Simulation summary

rigid-ion Morse (force field) predicts that monoclinic ordered Ba0.5Ca0.5Zn2O3 (C2/m) has a volume per atom of 12 Å3/atom.